Computed values

The (110) face of Pd2ScY in P4/mmm (d_slab = 7.1 Å) was studied in PET-MAD-S 1.6 (machine-learned potential), where its surface energy equals 1.14 J/m2.
Within BEEF-vdW, the (100) surface of BaZn2Si2 in I4/mmm (8.9 Å film) is found to have a surface energy of 0.79 J/m2.
Within WC, the (111) face of antifluorite dipotassium polonide (d_slab = 19.1 Å) (remark: doubtful: it includes the strain energy of another functional's geometry) is found to have a surface energy of 0.13 J/m2.
The (101) face of Ru3MoV2 in P4/mmm (d_slab = 11.1 Å) was studied in DFT-r2SCAN (remark: doubtful: it includes the strain energy of another functional's geometry), where its surface energy equals 2.53 J/m2.
The (001) surface of Ba3GeO in Pnma (11.2 Å film) was studied in DFT-r2SCAN, where its surface energy equals 0.47 J/m2.
Within vdW-DF-cx, the (100) surface of LuCo2Ge2 in I4/mmm (3.9 Å film) (remark: doubtful: it includes the strain energy of another functional's geometry) is found to have a surface energy of 1.95 J/m2.
The (110) face of CoLiNa2H6 in Fm-3m (d_slab = 7.4 Å) was studied in SOGGA (remark: doubtful: it includes the strain energy of another functional's geometry), where its surface energy equals 0.66 J/m2.
Within mBEEF, the (11-20) face of LuFrSe2 in R-3m (d_slab = 8.2 Å) (remark: doubtful: it includes the strain energy of another functional's geometry) is found to have a surface energy of 0.35 J/m2.
Within DFT-PBEsol, the (010) surface of Pb3CdSeTe3 in Cm (6.6 Å film) is found to have a surface energy of 0.45 J/m2.
Within DFT-r2SCAN, the (11-20) face of SnPb3S3Se in R3m (d_slab = 6.3 Å) (remark: doubtful: the cell's symmetry or starting geometry may have kept it from a lower structure) is found to have a surface energy of 0.44 J/m2.
Within EAM (force field), the (11-20) surface of Ni7Cu2 in P-31m (4.3 Å film) is found to have a surface energy of 3.29 J/m2.
The (110) face of AlOsMoLi in F-43m (d_slab = 6.4 Å) was studied in MS-PBEl (remark: doubtful: it includes the strain energy of another functional's geometry), where its surface energy equals 2.48 J/m2.